DFT results

| crystal | symmetry | case | functional | remark | theoretical E<sub>gap</sub> [eV] | experimental value |
|---|---|---|---|---|---|---|
| K<sub>2</sub>Si<sub>3</sub>C | R32, rhombohedral | constrained to the Ba<sub>2</sub>Si<sub>3</sub>C lattice | DFT-PBE | - | 0.0 | - |
| Mn<sub>2</sub>Fe<sub>3</sub>Pd<sub>7</sub> | Fmmm, orthorhombic | - | DFT-PBEsol | not the ground state | 0.0 | - |
| Fe2C | Pnnm | no spin | DFT-PBEsol | - | 0.0 | - |
| monoclinic In<sub>2</sub>Ge<sub>2</sub>O<sub>7</sub> | - | - | HSE06@PBE | - | 3.4 | band gap = 4.43 eV |
| Si2GeO6 | C222 | +2% biaxial strain in the (010) plane, other dimensions held | HSE06@PBE | - | 6.4 | - |
| 2H-WSe<sub>2</sub> | - | under biaxial strain of -1.5% in the (0001) plane | HSE06@PBE | - | 1.3 | WSe2 (P63/mmc): band gap = 1.2 eV (n-type) |
| Cs<sub>2</sub>HgTe | Fm-3m, cubic | - | DFT-PBEsol | - | 1.7 | - |
| AgCu<sub>2</sub>Co<sub>2</sub> | R3m, rhombohedral | - | DFT (LDA) | - | 0.0 | - |
| RbO<sub>4</sub>Cl | F-43m, cubic | - | GW (G₀W₀@PBE) | - | 8.4 | - |
| PbHgSe<sub>2</sub> | R-3m, rhombohedral | under 1 GPa pressure | WC | - | 0.0 | - |
| Sr<sub>2</sub>ZrNbO<sub>6</sub> | P4/mmm, tetragonal | initial structure: P4mm | DFT-r2SCAN | - | 0.0 | - |
| ordered Sn<sub>0.5</sub>Ge<sub>0.5</sub>Te | R-3m, rhombohedral | ε_[11-20] = +1%, uniaxial | DFT (LDA) | doubtful: the gap is so narrow that the bands may be crossed or inverted | 0.1 | - |